With HSE06, we obtain for L12 Pt3In (r2SCAN structure) a product ρλ of resistivity and mean free path (constant mean free path) of 10.2 ×10⁻¹⁶ Ω m².

With HSE06, we obtain for Ni5Sb2 (space group C2/m) (r2SCAN structure, axes b < c < a) a product ρλ of resistivity and mean free path (constant mean free path, from the conductivity's mean over directions) of 9.76 ×10⁻¹⁶ Ω m².

With r²SCAN + spin-orbit coupling, we obtain for titanium germanide (Ti5Ge3) (space group P63/mcm) (r2SCAN structure) a product ρλ of resistivity and mean free path (constant mean free path, along a) of 28.9 ×10⁻¹⁶ Ω m², a product ρλ of resistivity and mean free path (constant mean free path, along c) of 17.0 ×10⁻¹⁶ Ω m² and a product ρλ of resistivity and mean free path (constant mean free path, from the conductivity's mean over directions) of 23.5 ×10⁻¹⁶ Ω m².

With PBEsol, we obtain for Ca2Pd2Ga intermetallic (space group C2/c) (r2SCAN structure, axes b < c < a) a product ρλ of resistivity and mean free path (constant mean free path, from the conductivity's mean over directions) of 33.5 ×10⁻¹⁶ Ω m².

Calculations on magnesium nickel phosphide (Mg2Ni3P) (space group R-3m) (r2SCAN structure) with PBEsol yield a product ρλ of resistivity and mean free path (constant mean free path, along a) of 16.2 ×10⁻¹⁶ Ω m², a product ρλ of resistivity and mean free path (constant mean free path, along c) of 5.96 ×10⁻¹⁶ Ω m² and a product ρλ of resistivity and mean free path (constant mean free path, from the conductivity's mean over directions) of 10.3 ×10⁻¹⁶ Ω m².

Calculations on filled skutterudite LaOs4P12 (space group Im-3) (r2SCAN structure) with LAK yield a product ρλ of resistivity and mean free path (constant mean free path) of 42.9 ×10⁻¹⁶ Ω m².

With HSE06, we obtain for Mg3TiNi2 intermetallic (space group Fd-3m) (r2SCAN structure) a product ρλ of resistivity and mean free path (constant mean free path) of 23.0 ×10⁻¹⁶ Ω m².

With r2SCAN, we obtain for Zr3Al (space group Pm-3m) (r2SCAN structure) a product ρλ of resistivity and mean free path (constant mean free path) of 14.6 ×10⁻¹⁶ Ω m².

Calculations on FeSi-type PdAl (r2SCAN structure) with PBEsol yield a product ρλ of resistivity and mean free path (constant mean free path) of 18.7 ×10⁻¹⁶ Ω m².

Calculations on LaRhIn5 intermetallic (space group P4/mmm) (r2SCAN structure) with r2SCAN yield a product ρλ of resistivity and mean free path (constant mean free path, along a) of 16.3 ×10⁻¹⁶ Ω m², a product ρλ of resistivity and mean free path (constant mean free path, along c) of 24.2 ×10⁻¹⁶ Ω m² and a product ρλ of resistivity and mean free path (constant mean free path, from the conductivity's mean over directions) of 18.3 ×10⁻¹⁶ Ω m².

Calculations on mercury tantalum sulfide (HgTaS2) (space group R-3m) (r2SCAN structure) with HSE06 (remark: without dispersion, so weakly bound layers or chains may lie too far apart; the lattice has imaginary phonons at 295 K in one or more functionals) yield a product ρλ of resistivity and mean free path (constant mean free path, along a) of 14.3 ×10⁻¹⁶ Ω m², a product ρλ of resistivity and mean free path (constant mean free path, along c) of 158 ×10⁻¹⁶ Ω m² and a product ρλ of resistivity and mean free path (constant mean free path, from the conductivity's mean over directions) of 20.5 ×10⁻¹⁶ Ω m².

With r2SCAN, we obtain for La2Zn5Sn intermetallic (space group Cmcm) (r2SCAN structure, axes a < c < b) a product ρλ of resistivity and mean free path (constant mean free path, along a) of 18.1 ×10⁻¹⁶ Ω m², a product ρλ of resistivity and mean free path (constant mean free path, along b) of 45.9 ×10⁻¹⁶ Ω m², a product ρλ of resistivity and mean free path (constant mean free path, along c) of 29.8 ×10⁻¹⁶ Ω m² and a product ρλ of resistivity and mean free path (constant mean free path, from the conductivity's mean over directions) of 27.1 ×10⁻¹⁶ Ω m².

With LAK, we obtain for CsCl-type PdIn (remark: not checked against measurements) a product ρλ of resistivity and mean free path (constant mean free path) of 9.12 ×10⁻¹⁶ Ω m².

Calculations on BaRh3Pb6 intermetallic (space group Cmcm) (r2SCAN structure, axes c < a < b) with LAK yield a product ρλ of resistivity and mean free path (constant mean free path, along a) of 26.7 ×10⁻¹⁶ Ω m², a product ρλ of resistivity and mean free path (constant mean free path, along b) of 140 ×10⁻¹⁶ Ω m², a product ρλ of resistivity and mean free path (constant mean free path, along c) of 14.1 ×10⁻¹⁶ Ω m² and a product ρλ of resistivity and mean free path (constant mean free path, from the conductivity's mean over directions) of 25.9 ×10⁻¹⁶ Ω m².

With PBEsol, we obtain for vanadium gallium nitride (V3Ga2N) (space group P4132) (r2SCAN structure) (remark: a lower, magnetic state may exist) a product ρλ of resistivity and mean free path (constant mean free path) of 37.7 ×10⁻¹⁶ Ω m².

With PBEsol, we obtain for Ni3Sn intermetallic (space group Pmmn) (with the a axis shorter than b) (remark: not checked against measurements) a product ρλ of resistivity and mean free path (constant mean free path, along a) of 8.65 ×10⁻¹⁶ Ω m², a product ρλ of resistivity and mean free path (constant mean free path, along b) of 12.7 ×10⁻¹⁶ Ω m², a product ρλ of resistivity and mean free path (constant mean free path, along c) of 9.64 ×10⁻¹⁶ Ω m² and a product ρλ of resistivity and mean free path (constant mean free path, averaged over directions) of 10.1 ×10⁻¹⁶ Ω m².

With r2SCAN, we obtain for KGa intermetallic (space group Pnma) (r2SCAN structure, axes b < c < a) a product ρλ of resistivity and mean free path (constant mean free path, along a) of 462 ×10⁻¹⁶ Ω m², a product ρλ of resistivity and mean free path (constant mean free path, along b) of 19.0 ×10⁻¹⁶ Ω m², a product ρλ of resistivity and mean free path (constant mean free path, along c) of 396 ×10⁻¹⁶ Ω m² and a product ρλ of resistivity and mean free path (constant mean free path, from the conductivity's mean over directions) of 52.4 ×10⁻¹⁶ Ω m².

Calculations on C40 NbSi2 (r2SCAN structure) with HSE06 yield a product ρλ of resistivity and mean free path (constant mean free path, along a) of 20.2 ×10⁻¹⁶ Ω m², a product ρλ of resistivity and mean free path (constant mean free path, along c) of 20.7 ×10⁻¹⁶ Ω m² and a product ρλ of resistivity and mean free path (constant mean free path, from the conductivity's mean over directions) of 20.4 ×10⁻¹⁶ Ω m².

Calculations on bcc Na (r2SCAN structure) with PBEsol yield a product ρλ of resistivity and mean free path (constant mean free path) of 14.3 ×10⁻¹⁶ Ω m².

With HSE06, we obtain for CaCdSn (space group P-62m) (r2SCAN structure) (remark: its Fermi surface is small, so slight doping could change this greatly) a product ρλ of resistivity and mean free path (constant mean free path, along a) of 165 ×10⁻¹⁶ Ω m², a product ρλ of resistivity and mean free path (constant mean free path, along c) of 234 ×10⁻¹⁶ Ω m² and a product ρλ of resistivity and mean free path (constant mean free path, from the conductivity's mean over directions) of 183 ×10⁻¹⁶ Ω m².

Calculations on TaNiAs (space group Pnma) (r2SCAN structure, axes b < a < c) with r²SCAN + spin-orbit coupling yield a product ρλ of resistivity and mean free path (constant mean free path, along a) of 73.6 ×10⁻¹⁶ Ω m², a product ρλ of resistivity and mean free path (constant mean free path, along b) of 84.2 ×10⁻¹⁶ Ω m², a product ρλ of resistivity and mean free path (constant mean free path, along c) of 88.9 ×10⁻¹⁶ Ω m² and a product ρλ of resistivity and mean free path (constant mean free path, from the conductivity's mean over directions) of 81.7 ×10⁻¹⁶ Ω m².

Calculations on B2 AuZn with HSE06 (remark: not checked against measurements; the lattice has imaginary phonons at 295 K in one or more functionals) yield a product ρλ of resistivity and mean free path (constant mean free path) of 8.32 ×10⁻¹⁶ Ω m².

With LAK, we obtain for bismuth iodide (Bi9I2) (space group P21/m) (r2SCAN structure, axes b < a < c) (remark: without dispersion, so weakly bound layers or chains may lie too far apart) a product ρλ of resistivity and mean free path (constant mean free path, from the conductivity's mean over directions) of 64.6 ×10⁻¹⁶ Ω m².

Calculations on OsSi (space group Pm-3m) with r²SCAN + spin-orbit coupling (remark: not checked against measurements) yield a product ρλ of resistivity and mean free path (constant mean free path) of 22.3 ×10⁻¹⁶ Ω m².